Calculated properties

compound, case, theory, remark, decadic logarithm of the uptake rate ratio r(Ru(0001))/r(SiOCH) at 150 °C
"bare Ru(0001) versus methylated amorphous SiO2 (a model of SiOCH), with 2.8 Si-CH3 and 1.4 OH per nm²", "initial uptake of tricarbonyl(trimethylenemethane)ruthenium after the inhibitor butanal (100 Pa; a full layer wherever it stays), precursor at 10 Pa", transition-state theory on optB88-vdW//r²SCAN+rVV10 (no better than guessing on published processes), "r2SCAN+rVV10 missed its lab check on sticking probabilities; first steps on ideal surfaces, not a film's selectivity; one patch of a glass that a learned potential made; the slab may have a lower form; this approach missed its lab check on selectivity; uptake on Ru(0001) may be too high; uptake on SiOCH may be too low", -1.1